Calculated properties

| crystal | symmetry | system | method | remark | result |
|---|---|---|---|---|---|
| OH-terminated bixbyite In$_2$O$_3$(111) with a bridging OH density of 3.4 nm⁻² | - | surface In atom (bonded to 5 O; 1.5 Å below the adsorbate-free surface's top heavy atom) beside reacted Hf(NEtMe)4 (turned into C12H33HfN4 (with H from the slab, on O)), adsorbate coverage of 0.56 per nm² | r2SCAN on r2SCAN+rVV10 geometries | other products may be lower | Bader charge of In (ground state) 1.86 e |
| titanium(IV) carbide (TiC) | Fm-3m, No. 225 | added In atom, on a C site, having kicked out the C atom | DFT-r2SCAN | - | Bader charge of In 0.11 e; magnetic moment of In 0 μB; relaxation volume 24.9 Å³; shortest In-C distance 2.20 Å; shortest In-Ti distance 2.42 Å |